First-principles data

HfTiSe2Te2 (P2/m), Br substituting for Se, 1 in 8 by PBE+D3(BJ) -> lattice constant a 6.395 Å, lattice constant b 3.670 Å, lattice constant c 6.435 Å, mean distance from the doped site to its 3 nearest neighbours 2.762 Å, change in volume per atom 1.452 %
Ti3WSi8 (C2) by PW91 -> density of states within about 0.4 eV of the Fermi level 0.408 states/eV per atom
monoclinic GaAlO3 (C2/m) by AM05 -> formation energy -2.5 eV/atom
hexagonal TiKPBr2 (P-6m2), Sn dopant on a P site (Sn_{P}), 1 in 7 by PET-MAD-S 1.6 (machine-learned potential) -> substitution energy 1.2 eV
matlockite-type BaFCl (P4/nmm), (100) surface, 8.9 Å film by DFT-LDA -> electron affinity 1.5 eV
monoclinic thorium triselenide (ThSe3) (P21/m) by mBJ (remark: doubtful) -> hole mass (harmonic mean over directions) 1.658 m_e
TaNbN (Cm), neutral Ta interstitial, 27-atom cell by DFT (PBE) -> density of states within about 0.4 eV of the Fermi level 0.467 states/eV per atom
rhombohedral ordered Ga0.5Al0.5P0.5Sb0.5 (R3m), Ge dopant on a P site (Ge_{P}), 1 in 7 by r2SCAN meta-GGA -> density of states within about 0.4 eV of the Fermi level 0.125 states/eV per atom
monoclinic NiRuSi2 (100) (P21), 13.7 Å film by DFT (PBEsol) -> mean distance to the nearest neighbour 2.342 Å, distance between the film's outermost nuclei 12.60 Å, shortest distance between two atoms 2.292 Å
monoclinic PtSnSSe3 (Pm), 2D sheet, 4 layers by PBE+D3(BJ) -> mean distance to the nearest neighbour 2.506 Å, height between the outermost atoms 19.22 Å, mean spacing of the layers 5.383 Å
rhombohedral tantalum disulfide (TaS2) (R-3m), 2D sheet, 5 layers by LDA (VWN) (remark: doubtful: it includes the strain energy of another functional's geometry) -> cleavage energy 0.3 J/m2
orthorhombic Cu2Ni (Immm), neutral vacant Ni site (Va_{Ni}), 27-atom cell, Cu-rich by r2SCAN meta-GGA -> formation energy 1.1 eV
Ag3In2BiO6 (C2/m), neutral Ag vacancy (site 2 of 2), 36-atom cell, from the pure elements by SevenNet-l3i5 (machine-learned potential) -> formation energy 0.3 eV
orthorhombic NbTa5C6 (Pmmm) by DFT (PBE) -> lattice constant a 3.162 Å, lattice constant b 4.483 Å, lattice constant c 9.509 Å
trigonal ordered Sn0.75Ge0.25Sb (P-3m1) by PET-OMAD-S (machine-learned potential) -> volume 27 Å³/atom
Cd3HgZn2S6 (Cm), Mg substituting for Cd (site 2 of 3), 1 in 9 by WC (remark: doubtful: it includes the strain energy of another functional's geometry) -> substitution energy -1.7 eV